hydroxylated α-cristobalite SiO2(101) (single silanols, 4.9 OH/nm²), C atom (in C9H23HfN2O; bonded to 3 H and N; 3.0 Å above the adsorbate-free surface's top heavy atom) of the adsorbed product of the step O-Hf(NEtMe)3* + iPrOH → O-Hf(NEtMe)2(OiPr)* + HNEtMe (earlier: Hf(NEtMe)4 binds at O-H and loses NEtMe as HNEtMe), areal coverage of 0.61 per square nanometer | HSE06 ΔSCF on r2SCAN+rVV10 geometries (remark: not checked against measurements; the product may have lower forms) | core-level C 1s binding-energy shift (relative to C bonded to 3 H and N in gaseous Hf(NEtMe)4): 0.27 eV